Relaxed structures from a DFT study of Sc(Me-amd)3 adsorbed on Al/Sc-terminated Al3Sc(111) precovered with 6.9 H per nm²

They can include metastable forms and reference structures, such as a clean host or a free molecule. Learned potentials proposed many of the starting structures, and made any amorphous part.

A slab (Al84C12H41N6Sc29), relaxed in rev-vdW-DF2 with the first 56 atoms held:
172
Lattice="15.3199 0 0 -7.66 13.2674 0 0 0 30" pbc="T T F"
Sc 0 0 6
Al 7.66 0 6
Al 2.736 0.948 6
Al 10.396 0.948 6
Sc 5.471 1.895 6
Al 13.131 1.895 6
Al 0.547 2.843 6
Al 8.207 2.843 6
Al 3.283 3.791 6
Sc 10.943 3.791 6
Al -1.641 4.738 6
Al 6.018 4.738 6
Sc 1.094 5.686 6
Al 8.754 5.686 6
Al -3.83 6.634 6
Al 3.83 6.634 6
Al -1.094 7.581 6
Sc 6.566 7.581 6
Al 1.641 8.529 6
Al 9.301 8.529 6
Sc -3.283 9.477 6
Al 4.377 9.477 6
Al -0.547 10.424 6
Al 7.113 10.424 6
Al -5.471 11.372 6
Sc 2.189 11.372 6
Al -2.736 12.32 6
Al 4.924 12.32 6
Al 6.018 0.316 8.364
Al 13.678 0.316 8.364
Al 1.094 1.264 8.364
Sc 8.754 1.264 8.364
Al 3.83 2.211 8.364
Al 11.49 2.211 8.364
Sc -1.094 3.159 8.364
Al 6.566 3.159 8.364
Al 1.641 4.107 8.364
Al 9.301 4.107 8.364
Sc 4.377 5.054 8.364
Al 12.037 5.054 8.364
Al -0.547 6.002 8.364
Al 7.113 6.002 8.364
Al 2.189 6.95 8.364
Sc 9.848 6.95 8.364
Al -2.736 7.897 8.364
Al 4.924 7.897 8.364
Sc 0 8.845 8.364
Al 7.66 8.845 8.364
Al -4.924 9.793 8.364
Al 2.736 9.793 8.364
Al -2.189 10.74 8.364
Sc 5.471 10.74 8.364
Al 0.547 11.688 8.364
Al 8.207 11.688 8.364
Sc -4.377 12.636 8.364
Al 3.283 12.636 8.364
Al 4.387 0.638 10.734
Sc 12.032 0.637 10.707
Al 7.081 1.581 10.729
Sc 2.186 2.517 10.723
Al 9.843 2.531 10.746
Sc 7.659 4.422 10.724
Al 2.714 5.37 10.734
Sc -2.183 6.317 10.722
Al 5.489 6.337 10.741
Sc 3.294 8.206 10.725
Al -1.636 9.154 10.73
Al 1.119 10.127 10.74
Sc 8.75 10.1 10.716
Sc -1.1 11.994 10.721
Al 6.582 12.025 10.737
Al -0.534 1.589 10.777
Al 4.906 3.514 10.804
Al 12.581 3.463 10.78
Al -0.016 4.42 10.778
Al 10.383 5.369 10.787
Al 0.566 7.282 10.764
Al 8.22 7.277 10.78
Al -4.368 8.193 10.773
Al 5.999 9.187 10.773
Al -3.815 11.047 10.767
Al 3.83 11.077 10.775
Al -5.995 12.927 10.781
Al 1.615 12.964 10.769
Al 2.783 0.863 13.132
Al 10.309 0.954 13.108
Sc 5.445 1.913 13.12
Al 8.181 2.771 13.134
Sc 1.1 5.72 13.13
Al -1.035 7.598 13.116
Sc 6.544 7.633 13.137
Sc -3.211 9.447 13.128
Al -0.488 10.346 13.124
Al 7.035 10.461 13.131
Al 7.595 0.029 13.165
Al 13.176 1.889 13.17
Al 0.529 2.891 13.203
Al 3.24 3.803 13.174
Sc 10.898 3.753 13.184
Al -1.664 4.706 13.175
Al 6.033 4.784 13.174
Al 8.729 5.739 13.209
Al 3.87 6.538 13.177
Al 11.469 6.593 13.204
Al 9.354 8.513 13.204
Al 1.673 8.576 13.166
Al 4.33 9.534 13.177
Al -5.409 11.303 13.168
Sc 2.169 11.415 13.168
Al -2.747 12.331 13.207
Al 4.947 12.325 13.157
Sc -7.62 13.26 13.169
H 1.32 1.263 14.146
H 11.458 2.004 14.086
H 3.695 2.241 14.142
H 6.624 3.262 14.148
H 9.096 4.007 14.144
H -2.58 7.783 14.15
H 4.768 7.92 14.147
H 7.655 9.044 14.145
H -1.986 10.75 14.146
H 8.27 11.531 14.116
H 0.368 11.697 14.1
H 3.33 12.828 14.092
H -0.642 6.117 14.151
H 2.311 7.045 14.153
H 14.963 0.391 15.516
H 10.689 3.949 15.621
H 2.596 11.027 15.623
H 12.398 3.461 15.908
H 1.581 12.465 16.003
H 6.493 12.154 16.052
C 11.441 3.668 16.408
C 7.015 13.048 16.419
C 2.133 11.63 16.454
H 8.687 3.895 16.907
H 1.39 10.964 16.93
H 7.963 12.723 16.888
H 11.577 4.591 17.006
H 0.867 1.721 17.095
N 11.043 2.532 17.186
N 13.815 0.505 17.306
H 3.15 9.481 17.381
N 3.104 12.151 17.374
H 0.121 3.23 17.67
C 0.285 2.167 17.91
C 10.006 2.62 18.037
C 9.004 3.743 17.95
Sc 11.782 0.677 18.128
C 14.274 1.484 18.104
H 9.463 4.687 18.286
H 4.694 9.485 18.27
C 3.662 9.868 18.27
C 3.682 11.375 18.308
H 8.118 3.556 18.567
H 0.88 2.136 18.834
N 9.972 1.645 18.942
N 13.419 1.838 19.061
H -1.679 3.951 19.248
H 3.171 9.462 19.168
H 7.902 1.3 19.324
N 4.314 12.06 19.259
H 6.024 10.884 19.747
C 8.862 1.464 19.849
C -1.68 3.024 19.856
C 5.163 11.396 20.22
H -0.725 2.995 20.412
H 9.053 0.576 20.466
H 8.727 2.32 20.537
H 12.831 3.116 20.593
H 4.62 10.641 20.819
H 5.568 12.144 20.914

A slab (Al84H14Sc28), relaxed in rev-vdW-DF2 with the first 56 atoms held:
126
Lattice="15.3199 0 0 -7.66 13.2674 0 0 0 30" pbc="T T F"
Sc 0 0 6
Al 7.66 0 6
Al 2.736 0.948 6
Al 10.396 0.948 6
Sc 5.471 1.895 6
Al 13.131 1.895 6
Al 0.547 2.843 6
Al 8.207 2.843 6
Al 3.283 3.791 6
Sc 10.943 3.791 6
Al -1.641 4.738 6
Al 6.019 4.738 6
Sc 1.094 5.686 6
Al 8.754 5.686 6
Al -3.83 6.634 6
Al 3.83 6.634 6
Al -1.094 7.581 6
Sc 6.566 7.581 6
Al 1.641 8.529 6
Al 9.301 8.529 6
Sc -3.283 9.477 6
Al 4.377 9.477 6
Al -0.547 10.424 6
Al 7.113 10.424 6
Al -5.471 11.372 6
Sc 2.189 11.372 6
Al -2.736 12.32 6
Al 4.924 12.32 6
Al 6.019 0.316 8.364
Al 13.678 0.316 8.364
Al 1.094 1.264 8.364
Sc 8.754 1.264 8.364
Al 3.83 2.211 8.364
Al 11.49 2.211 8.364
Sc -1.094 3.159 8.364
Al 6.566 3.159 8.364
Al 1.641 4.107 8.364
Al 9.301 4.107 8.364
Sc 4.377 5.054 8.364
Al 12.037 5.054 8.364
Al -0.547 6.002 8.364
Al 7.113 6.002 8.364
Al 2.189 6.95 8.364
Sc 9.848 6.95 8.364
Al -2.736 7.897 8.364
Al 4.924 7.897 8.364
Sc 0 8.845 8.364
Al 7.66 8.845 8.364
Al -4.924 9.793 8.364
Al 2.736 9.793 8.364
Al -2.189 10.74 8.364
Sc 5.471 10.74 8.364
Al 0.547 11.688 8.364
Al 8.207 11.688 8.364
Sc -4.377 12.636 8.364
Al 3.283 12.636 8.364
Sc 12.043 0.632 10.723
Al 7.086 1.589 10.735
Sc 2.184 2.536 10.725
Al 9.854 2.522 10.741
Sc 7.67 4.425 10.729
Al 10.404 5.372 10.736
Sc -2.19 6.312 10.724
Al 5.484 6.332 10.731
Al 0.538 7.263 10.738
Al 8.207 7.273 10.729
Sc 3.267 8.207 10.723
Al 6.018 9.144 10.73
Al 1.111 10.132 10.735
Sc 8.748 10.121 10.731
Al -3.822 11.035 10.734
Sc -1.098 12.01 10.712
Al 6.561 12.009 10.739
Al -6.021 12.963 10.741
Al 4.359 0.646 10.775
Al -0.554 1.604 10.795
Al 4.914 3.478 10.769
Al 12.612 3.471 10.8
Al -0.012 4.409 10.801
Al 2.758 5.377 10.773
Al -4.366 8.208 10.765
Al -1.644 9.144 10.772
Al 3.851 11.047 10.81
Al 1.656 12.961 10.775
Al 7.676 0.022 13.098
Sc 5.477 1.912 13.136
Al 8.234 2.787 13.134
Sc 10.897 3.801 13.107
Al 5.958 4.767 13.127
Sc 1.116 5.732 13.112
Al 8.81 5.728 13.132
Sc 6.611 7.578 13.115
Al 9.332 8.498 13.106
Sc -3.296 9.494 13.133
Al -0.559 10.409 13.091
Al -5.432 11.437 13.141
Sc 2.168 11.364 13.14
Al -2.767 12.343 13.095
Sc 7.67 13.219 13.107
Al 2.697 0.943 13.216
Al 10.395 0.986 13.209
Al 3.261 3.848 13.221
Al 3.869 6.639 13.2
Al 11.468 6.606 13.215
Al -1.079 7.56 13.211
Al 1.541 8.545 13.152
Al 4.398 9.443 13.176
Al 7.018 10.434 13.158
Al 4.951 12.313 13.206
Al 13.138 1.902 13.269
Al 0.534 2.851 13.271
Al -1.641 4.732 13.27
H 6.036 0.179 14.138
H 6.667 3.293 14.133
H 9.137 4.139 14.132
H 7.211 5.873 14.126
H 2.245 7.105 14.137
H 7.788 8.954 14.124
H 2.724 9.647 14.142
H -5.075 9.84 14.139
H -2.078 10.842 14.136
H 8.249 11.517 14.127
H 0.397 11.755 14.144
H 3.726 2.227 14.166
H -2.7 7.818 14.162
H 3.341 12.708 14.158
